Q: What does HSE06 give for Se_Sn defect in a free-standing 1T-SnSe2 monolayer (remark: such sites, shapes and spins missed their lab check)?
A: The net spin magnetic moment (q = +2) is 0.0 μ_B, the net spin magnetic moment (q = +1) is 1 μ_B, the net spin magnetic moment (q = 0) is 0.0 μ_B and the net spin magnetic moment (q = -1) is 1 μ_B.

Q: What does HSE06 give for interstitial H near the interface of amorphous Al2O3 on amorphous InGaZn4O7 (1.7 Å into the amorphous InGaZn4O7 from interface 2, bonded to 1 O at charge +1, bonded to 2 Zn at charge -1) (remark: one site in one model)?
A: The net spin moment of the cell at charge -1 is 0.00 μ_B, the shortest bond length of the H atom, to Zn, charge state -1 is 1.8 Å and the IAO-based partial atomic charge on H at total charge -1 is -0.56 e.

Task: estimate the HSE06 result for an O vacancy near the interface between monoclinic HfO2(001) and amorphous SiO2, HfO2 on top (site bonded to 3 Hf atoms, 5.9 Å on the monoclinic HfO2 side of interface 1) (remark: one site in one model).
Answer: net spin moment of the cell at charge +1 1 μ_B, shortest Hf···Hf separation across the vacancy, charge state +1 3.41 Å and largest Hirshfeld atomic magnetic moment, on Hf, in charge state +1 0.30 μ_B

Task: estimate the HSE06 result for substitutional defect Te_Mo in an unsupported 2H-MoTe2 sheet one monolayer thick (remark: the spin is unsure; such sites, shapes and spins missed their lab check).
Answer: net spin magnetic moment (q = +1) 3 μ_B and net spin magnetic moment (q = 0) 2 μ_B

Q: What does HSE06 give for substitutional defect Sn_Mo in an unsupported 2H-MoS2 sheet one monolayer thick (remark: the spin is unsure; such sites, shapes and spins missed their lab check)?
A: The net spin magnetic moment (q = +1) is 3 μ_B and the net spin magnetic moment (q = 0) is 2 μ_B.

Q: What does HSE06 give for V_O near the SiO2/4H-SiC(11-20) interface (1.7 Å deep in the a-SiO2 layer measured from interface 2, bonded to 2 Si) (remark: one site in one model)?
A: The net spin moment of the cell at charge -1 is 1 μ_B, the shortest Si···Si separation across the vacancy, charge state -1 is 2.50 Å and the largest Hirshfeld atomic magnetic moment, on Si, in charge state -1 is 0.44 μ_B.

Task: estimate the HSE06 result for V_O–N complex near the a-HfO2/a-InGaZn4O7 interface (a-InGaZn4O7 side of interface 1, d = 2.7 Å) (remark: one site in one model).
Answer: net spin moment of the cell at charge -1 0.00 μ_B, shortest bond length of the N atom, to Ga, charge state -1 1.832 Å and IAO-based partial atomic charge on N at total charge -1 -1.53 e

Q: What does HSE06 give for an O vacancy whose neighbors include 2 N in place of 2 O, near the interface of a-Al2O3 on a-InGaZnO4 (a-InGaZnO4 side of interface 1, d = 6.4 Å) (remark: one site in one model)?
A: The net spin moment of the cell at charge +3 is 1 μ_B and the largest Hirshfeld atomic magnetic moment, on N, in charge state +3 is 0.51 μ_B.